Q: What does r2SCAN+rVV10 give for RbAgLaBr5 [C2/c]?
A: The electric field gradient V$_{zz}$ at Rb is 3.23 ×10²¹ V/m², the asymmetry parameter of the electric field gradient at Rb is 0.99, the Rb quadrupolar coupling magnitude is 10.4 MHz, the highest pure quadrupole resonance frequency of rubidium is 6.00 MHz, the electric field gradient V$_{zz}$ at Ag is -3.17 ×10²¹ V/m² and the asymmetry parameter of the electric field gradient at Ag is 0.60.